DFT results

formula; symmetry; case; functional; remark; result
LuCoGe2; Cmcm; r2SCAN structure, axes a < c < b; LAK + Boltzmann transport with a constant mean free path; "the same calculation in r2SCAN missed its lab check; so anisotropic that a polycrystal's value can lie far from the mean"; "Hall carrier density at 295 K from the absolute value of the average Hall coefficient 3.83 ×10²² cm⁻³; Hall mobility per nm of mean free path at 295 K 1.23 cm² V⁻¹ s⁻¹"
amorphous In-Ga-Zn oxide (In:Ga:Zn = 3:2:1); -; "Ga atom (neighbours O at 1.84, 1.84 and 1.86 Å; nearest metal In at 2.87 Å; 1.82 Å from the defect) with the most spin in its sphere at an O vacancy (charge +1; the missing O was bonded to 3 In and 1 Ga; nearest metals Ga at 1.8 Å, In at 2.3 Å, In at 2.6 Å, In at 2.7 Å and In at 3.7 Å)"; r2SCAN; "a learned potential made the glass; this form is never the stable one in HSE06"; "s-orbital spin population in the atom's PAW sphere 0.095 electrons; p-projected spin density integrated over the atomic PAW sphere 0.097 electrons; local d spin magnetization in the PAW sphere 0.004 electrons"